Simulation summary

When a neutral Ba vacancy in BaClBr (Pnma) (24-atom cell) is calculated with r2SCAN, the computed HOMO-LUMO gap is 2.128 eV. We ran PBEsol on Sn substituting for Zn in stannite Cu2ZnSiTe4 (I-42m) (1 in 4) and found that its computed HOMO-LUMO gap is 0.000 eV.